Calculated properties

[r2SCAN+rVV10] PtTeCl in P4_2/mmc: reflectance at 450 nm = 47 %, reflectance at 550 nm = 52 %, reflectance at 633 nm = 51 %, reflectance at 650 nm = 51 %
[DFT-r2SCAN] VCo9Al2 in P4/mmm: reflectance at 450 nm = 56 %, reflectance at 550 nm = 59 %, reflectance at 633 nm = 65 %, reflectance at 650 nm = 66 %
[DFT-r2SCAN] Au8Sn2Bi in C2/m: reflectance at 450 nm = 67 %, reflectance at 550 nm = 72 %, reflectance at 633 nm = 75 %, reflectance at 650 nm = 76 %
[DFT-r2SCAN] Ti2Ni2Sb in P4/mbm: reflectance at 450 nm = 57 %, reflectance at 550 nm = 61 %, reflectance at 633 nm = 60 %, reflectance at 650 nm = 60 %
[DFT-r2SCAN] Mn2TiAl in P4/mmm: reflectance at 450 nm = 53 %, reflectance at 550 nm = 48 %, reflectance at 633 nm = 50 %, reflectance at 650 nm = 51 %
[DFT-r2SCAN] Ti3PN in Cmcm: reflectance at 450 nm = 49 %, reflectance at 550 nm = 55 %, reflectance at 633 nm = 58 %, reflectance at 650 nm = 57 %
[DFT-r2SCAN] DyIrSi in Pnma: reflectance at 450 nm = 41 %, reflectance at 550 nm = 41 %, reflectance at 633 nm = 41 %, reflectance at 650 nm = 42 %
[DFT-r2SCAN] Y4NiZn in F-43m: reflectance at 450 nm = 58 %, reflectance at 550 nm = 57 %, reflectance at 633 nm = 55 %, reflectance at 650 nm = 54 %